First-principles data

gaseous SiH2(NCO), name: dihydrido(isocyanato)silicon by CCSD(T)//ωB97X-D3(BJ) (remark: not checked against measurements) => vertical ionization energy 8.55 eV, adiabatic ionization energy 7.56 eV, E(neutral) − E(anion) with both at the neutral equilibrium geometry 1.25 eV, EA (adiabatic) 1.93 eV, anion vertical electron detachment energy (VEDE) 2.57 eV
gaseous SiMe3I, name: iodotrimethylsilane by ωB97M-V//ωB97X-D3(BJ) (remark: not checked against measurements) => vertical ionization energy 9.11 eV, adiabatic ionization energy 8.76 eV